We ran HSE06 ΔSCF on r²SCAN geometries on a vacancy–In defect pair (v$_\text{O}$–In$_\text{Ga}$) in beta-Ga$_{2}$O$_{3}$ [C2/m, monoclinic] (charge 0, on the O site with 3 Ga at 1.84 to 1.94 Å and the Ga site with 4 O at 1.84 to 1.87 Å, atom: Ga with 3 O at 1.86 to 1.91 Å and 1 In at 2.56 Å, 1.7 Å from the defect) (remark: such values missed their lab check, which had only other elements) and found that its core-level Ga 2p binding-energy shift (relative to the same site in the perfect crystal) is -0.35 eV and its core-level Ga 2p binding-energy shift (relative to the mean over Ga's sites in the perfect crystal) is -0.30 eV.

We ran HSE06 ΔSCF on r²SCAN geometries on a Ga atom (neighbours O at 1.85, 1.89, 1.90, 1.91 and 2.13 Å; nearest metal Ga at 2.88 Å) in amorphous In-Ga-Zn oxide (In:Ga:Zn = 4:1:1) (defect-free, quenched sample 4) (remark: not checked against measurements; a learned potential made the glass) and found that its core-level Ga 2p binding-energy shift (relative to its element's mean in the defect-free film) is -0.05 eV.

We ran r²SCAN ΔSCF on B on Ga's site next to a vacancy of N in wurtzite GaN [P63mc] (charge +1, atom: Ga with 3 N at 1.95 to 1.96 Å, 1.8 Å from the defect) (remark: such values missed their lab check, which had only other elements) and found that its core-level Ga 2p binding-energy shift (relative to the perfect crystal) is 0.39 eV, its initial-state part of the Ga 2p shift (relative to the perfect crystal) is 0.74 eV and its final-state (screening) part of the Ga 2p shift (relative to the perfect crystal) is -0.35 eV.

When a Ga atom (with a share of the trapped electrons; neighbours O at 1.92, 1.92, 1.96 and 2.02 Å; nearest metal Ga at 2.65 Å; 2.22 Å from the defect) at an O vacancy holding one H (charge -1; as H on metal; the missing O was bonded to 1 In and 2 Ga; nearest metals Ga at 2.0 Å, In at 2.1 Å, Ga at 2.2 Å, Ga at 2.6 Å and Ga at 3.4 Å) in amorphous mixed oxide of indium, gallium and zinc in the atomic proportions 2:3:1 is calculated with r²SCAN ΔSCF (remark: not checked against measurements; a learned potential made the glass; it may ionize in a larger cell; metals trap two of the electrons, and in HSE06 such forms are almost never as stable as charge +1; without the cell's charged background, about 0.2 eV higher per unit of positive charge), the core-level Ga 2p binding-energy shift (relative to its element's mean in the defect-free film) is -0.94 eV.

When a Ga atom (neighbours O at 1.78, 1.89 and 1.90 Å; H at 1.58 Å; nearest metal Zn at 3.07 Å; 1.58 Å from the defect) at an O vacancy holding one H (charge -1; as H on metal; the missing O was bonded to 1 In, 2 Ga and 1 Zn; nearest metals Ga at 1.8 Å, In at 2.5 Å, Ga at 2.5 Å, Zn at 2.7 Å and Zn at 2.9 Å) in amorphous InGaZnO4 of low density (5.53 g/cm³) is calculated with LAK ΔSCF on r²SCAN geometries (remark: not checked against measurements; a learned potential made the glass; it may ionize in a larger cell; metals trap two of the electrons, and in HSE06 such forms are almost never as stable as charge +1; includes a lasting rearrangement of the glass; without the cell's charged background, about 0.2 eV higher per unit of positive charge), the core-level Ga 2p binding-energy shift (relative to its element's mean in the defect-free film) is -0.35 eV.

We ran r²SCAN ΔSCF on a Ga atom (with a share of the trapped electrons; neighbours O at 1.88, 1.88 and 1.89 Å; nearest metal In at 2.67 Å; 1.57 Å from the defect) at an O vacancy (charge 0; the missing O was bonded to 1 In, 2 Ga and 1 Zn; nearest metals Ga at 1.6 Å, In at 1.6 Å, Zn at 1.9 Å, Ga at 3.2 Å and Ga at 3.2 Å) in amorphous In-Ga-Zn oxide (In:Ga:Zn = 1:2:1) (remark: not checked against measurements; a learned potential made the glass; includes a lasting rearrangement of the glass) and found that its core-level Ga 2p binding-energy shift (relative to its element's mean in the defect-free film) is -0.40 eV.

We ran LAK ΔSCF on r²SCAN geometries on a Ga atom (with a share of the trapped electrons; neighbours O at 1.85, 1.98, 2.03 and 2.05 Å; nearest metal Ga at 2.55 Å; 2.21 Å from the defect) at an O vacancy holding one H (charge -1; as H on metal; the missing O was bonded to 3 Ga; nearest metals Ga at 2.1 Å, Ga at 2.2 Å, Ga at 2.3 Å, Ga at 3.1 Å and Ga at 3.7 Å) in amorphous indium-gallium oxide (1:5 In:Ga) (remark: not checked against measurements; a learned potential made the glass; metals trap two of the electrons, and in HSE06 such forms are almost never as stable as charge +1; includes a lasting rearrangement of the glass; without the cell's charged background, about 0.2 eV higher per unit of positive charge) and found that its core-level Ga 2p binding-energy shift (relative to its element's mean in the defect-free film) is -0.46 eV.

We ran r²SCAN ΔSCF on a Ga atom (neighbours O at 1.87, 1.88 and 1.89 Å; H at 1.56 Å; nearest metal Ga at 2.97 Å; 1.56 Å from the defect) at an O vacancy holding one H (charge +1; as H on metal; the missing O was bonded to 1 In, 1 Ga and 2 Zn; nearest metals Ga at 1.7 Å, Zn at 2.1 Å, Zn at 2.3 Å, In at 2.8 Å and Ga at 3.5 Å) in amorphous mixed oxide of indium, gallium and zinc in the atomic proportions 1:3:2 (remark: not checked against measurements; a learned potential made the glass; without the cell's charged background, about 0.2 eV higher per unit of positive charge) and found that its core-level Ga 2p binding-energy shift (relative to its element's mean in the defect-free film) is 0.71 eV.

When a Ga atom (neighbours O at 1.83, 1.85, 1.88 and 1.88 Å; nearest metal Ga at 2.87 Å; 2.8 Å from the defect) at interstitial H (charge +1; as a hydroxyl; nearest metals Ga at 2.4 Å, In at 2.7 Å, Ga at 2.8 Å, Ga at 3.0 Å and In at 3.2 Å) in amorphous indium-gallium oxide (2:1 In:Ga) is calculated with r²SCAN ΔSCF (remark: not checked against measurements; a learned potential made the glass; without the cell's charged background, about 0.2 eV higher per unit of positive charge), the core-level Ga 2p binding-energy shift (relative to its element's mean in the defect-free film) is 0.13 eV.

When a Ga atom (with a share of the trapped electrons; neighbours O at 1.88, 1.89 and 1.92 Å; nearest metal Ga at 2.59 Å; 1.58 Å from the defect) at an O vacancy (charge 0; the missing O was bonded to 2 Ga and 2 Zn; nearest metals Ga at 1.4 Å, Ga at 1.6 Å, Zn at 2.1 Å, Zn at 2.6 Å and Ga at 3.4 Å) in amorphous Ga-Zn oxide (Ga:Zn = 2:1) is calculated with LAK ΔSCF on r²SCAN geometries (remark: not checked against measurements; a learned potential made the glass), the core-level Ga 2p binding-energy shift (relative to its element's mean in the defect-free film) is -0.45 eV.

When a gallium–arsenic divacancy (v$_\text{Ga}$–v$_\text{As}$) in zinc-blende GaAs (charge -2, atom: Ga with 3 As at 2.51 to 2.63 Å and 1 Ga at 2.92 Å, 2.0 Å from the defect) is calculated with PBEsol ΔSCF on r²SCAN geometries (remark: such values missed their lab check, which had only other elements; one k-point can split like atoms by about 0.3 eV), the core-level Ga 2p binding-energy shift (relative to the perfect crystal) is -0.55 eV.

When a Ga atom (neighbours O at 1.82, 1.83 and 1.85 Å; H at 1.68 Å; nearest metal Zn at 2.91 Å; 1.68 Å from the defect) at an O vacancy holding one H (charge +1; as H on metal; the missing O was bonded to 1 Ga and 2 Zn; nearest metals Ga at 1.7 Å, Zn at 1.9 Å, Zn at 2.9 Å, Ga at 3.4 Å and Zn at 3.4 Å) in amorphous mixed oxide of indium, gallium and zinc in the atomic proportions 1:1:4 is calculated with LAK ΔSCF on r²SCAN geometries (remark: not checked against measurements; a learned potential made the glass; without the cell's charged background, about 0.2 eV higher per unit of positive charge), the core-level Ga 2p binding-energy shift (relative to its element's mean in the defect-free film) is 0.59 eV.

We ran HSE06 ΔSCF on r²SCAN geometries on a Ga atom (neighbours O at 1.77, 1.78 and 1.82 Å; nearest metal Ga at 3.20 Å; 2.11 Å from the defect) at an O vacancy (charge +2; the missing O was bonded to 2 In and 1 Ga; nearest metals Ga at 2.1 Å, In at 2.4 Å, In at 2.7 Å, Ga at 3.0 Å and Ga at 3.4 Å) in amorphous In-Ga oxide (In:Ga = 1:2) (remark: not checked against measurements; a learned potential made the glass; without the cell's charged background, about 0.2 eV higher per unit of positive charge) and found that its core-level Ga 2p binding-energy shift (relative to its element's mean in the defect-free film) is 1.20 eV.

We ran LAK ΔSCF on r²SCAN geometries on a Ga atom (with a share of the trapped electrons; neighbours O at 1.90, 1.93 and 2.14 Å; nearest metal Ga at 2.55 Å; 1.46 Å from the defect) at an O vacancy (charge 0; the missing O was bonded to 2 Ga and 1 Zn; nearest metals Ga at 1.5 Å, Ga at 1.8 Å, Ga at 3.2 Å, Zn at 3.3 Å and Zn at 3.4 Å) in amorphous In-Ga-Zn oxide (In:Ga:Zn = 1:1:2) (remark: not checked against measurements; a learned potential made the glass; includes a lasting rearrangement of the glass) and found that its core-level Ga 2p binding-energy shift (relative to its element's mean in the defect-free film) is -0.05 eV.

When a Ga atom (bonded to 3 O at 1.80 to 1.82 Å and 1 F at 1.88 Å; bonded to the added F; 3.3 Å into the amorphous InGaZnO4 from the interface) at an O vacancy with added F (charge +1; 2.6 Å into the amorphous InGaZnO4 from the interface) in a stack of amorphous HfO$_{2}$/amorphous InGaZnO$_{4}$ heterostructure is calculated with PBEsol ΔSCF on HSE06 geometries (remark: atoms' shifts narrowly missed their lab check; one small model of the interface; includes a wider rearrangement of the stack), the core-level Ga 2p binding-energy shift (relative to the mean line inside the amorphous InGaZnO4 without the defect) is 0.71 eV, the initial-state part of the Ga 2p shift (relative to the mean line inside the amorphous InGaZnO4 without the defect) is 0.59 eV and the final-state (screening) part of the Ga 2p shift (relative to the mean line inside the amorphous InGaZnO4 without the defect) is 0.12 eV.

When a Ga atom (with a share of the trapped electrons; neighbours O at 1.80, 1.88 and 1.91 Å; nearest metal In at 2.87 Å; 1.67 Å from the defect) at an O vacancy (charge 0; the missing O was bonded to 2 In, 1 Ga and 1 Zn; nearest metals Ga at 1.7 Å, In at 2.1 Å, In at 2.4 Å, Zn at 2.7 Å and Zn at 2.9 Å) in amorphous mixed oxide of indium, gallium and zinc in the atomic proportions 2:1:3 is calculated with LAK ΔSCF on r²SCAN geometries (remark: not checked against measurements; a learned potential made the glass; it may ionize in a larger cell), the core-level Ga 2p binding-energy shift (relative to its element's mean in the defect-free film) is -1.42 eV.

When a Ga atom (bonded to 3 As at 2.57 to 2.81 Å; 2.7 Å from the defect's centre; 2.4 Å into the In0.5Ga0.5As from the interface) at O on As's site with added H (charge 0; 4.4 Å into the In0.5Ga0.5As from the interface) in a stack of As-terminated In$_{0.5}$Ga$_{0.5}$As(001)/Al$_{2}$O$_{3}$ heterostructure is calculated with HSE06 ΔSCF (remark: atoms' shifts narrowly missed their lab check; one small model of the interface; the alloy is an ordered stand-in), the core-level Ga 2p binding-energy shift (relative to the mean line inside the In0.5Ga0.5As without the defect) is -0.44 eV.

We ran r²SCAN ΔSCF on interstitial Ga in zinc-blende GaP [F-43m] (charge +1, atom: Ga with 4 Ga at 2.57 Å and 6 P at 2.75 to 2.76 Å, part of the defect) (remark: such values missed their lab check, which had only other elements) and found that its core-level Ga 2p binding-energy shift (relative to the perfect crystal) is 0.17 eV, its initial-state part of the Ga 2p shift (relative to the perfect crystal) is 0.24 eV and its final-state (screening) part of the Ga 2p shift (relative to the perfect crystal) is -0.07 eV.

We ran HSE06 ΔSCF on r²SCAN geometries on a Ga atom (with a share of the trapped electrons; neighbours O at 1.89, 2.01 and 2.05 Å; nearest metal Zn at 2.41 Å; 2.92 Å from the defect) at interstitial H (charge -1; as a hydroxyl; nearest metals Ga at 2.4 Å, Zn at 2.4 Å, Ga at 2.7 Å, Ga at 2.8 Å and Ga at 2.8 Å) in amorphous Ga-Zn oxide (Ga:Zn = 1:1) (remark: not checked against measurements; a learned potential made the glass; metals trap two of the electrons, and in HSE06 such forms are almost never as stable as charge +1; includes a lasting rearrangement of the glass; without the cell's charged background, about 0.2 eV higher per unit of positive charge) and found that its core-level Ga 2p binding-energy shift (relative to its element's mean in the defect-free film) is -0.78 eV.

We ran r²SCAN ΔSCF on HSE06 geometries on a Ga atom (bonded to 4 O at 1.83 to 1.95 Å; at the interface) in a stack of amorphous Al$_{2}$O$_{3}$/amorphous InGaZn$_{4}$O$_{7}$ heterostructure (remark: atoms' shifts narrowly missed their lab check; one small model of the interface) and found that its core-level Ga 2p binding-energy shift (relative to the mean line inside the amorphous InGaZn4O7) is 0.96 eV.

We ran HSE06 ΔSCF on r²SCAN geometries on a Ga atom (with a share of the trapped electrons; neighbours O at 1.82, 1.87 and 1.93 Å; nearest metal Ga at 2.34 Å; 4.9 Å from the defect) at interstitial H (charge -1; as a hydroxyl; nearest metals Ga at 2.4 Å, Zn at 2.5 Å, Zn at 2.6 Å, Zn at 2.7 Å and Ga at 2.9 Å) in amorphous In-Ga-Zn oxide (In:Ga:Zn = 1:3:6) (remark: not checked against measurements; a learned potential made the glass; metals trap two of the electrons, and in HSE06 such forms are almost never as stable as charge +1; includes a lasting rearrangement of the glass; without the cell's charged background, about 0.2 eV higher per unit of positive charge) and found that its core-level Ga 2p binding-energy shift (relative to its element's mean in the defect-free film) is -0.54 eV.

When a Ga atom (neighbours O at 1.89, 1.89, 1.93 and 1.97 Å; H at 1.65 Å; nearest metal Ga at 3.00 Å; 1.65 Å from the defect) at interstitial H (charge -1; as H on metal; nearest metals Ga at 1.7 Å, Ga at 2.2 Å, In at 2.3 Å, In at 2.9 Å and Ga at 3.1 Å) in amorphous indium-gallium oxide (1:1 In:Ga) is calculated with HSE06 ΔSCF on r²SCAN geometries (remark: not checked against measurements; a learned potential made the glass; usually not the lowest form at this charge; includes a lasting rearrangement of the glass; without the cell's charged background, about 0.2 eV higher per unit of positive charge), the core-level Ga 2p binding-energy shift (relative to its element's mean in the defect-free film) is -0.66 eV.

We ran HSE06 ΔSCF on a Ga atom (bonded to 6 O at 1.87 to 2.12 Å; 2.5 Å into the β-Ga2O3 from the interface) in a stack of β-phase Ga$_{2}$O$_{3}$(-201) with an amorphous SiO$_{2}$ overlayer (remark: atoms' shifts narrowly missed their lab check; one small model of the interface) and found that its core-level Ga 2p binding-energy shift (relative to the mean line inside the β-Ga2O3) is -0.15 eV.

When a vacancy–Ga defect pair (v$_\text{O}$–Ga$_\text{Al}$) in α-Al$_{2}$O$_{3}$ (charge +2, atom: Ga with 5 O at 1.82 to 2.06 Å, part of the defect) is calculated with PBEsol ΔSCF on r²SCAN geometries (remark: such values missed their lab check, which had only other elements), the core-level Ga 2p binding-energy shift (relative to Ga on Al's site at charge 0) is 1.20 eV.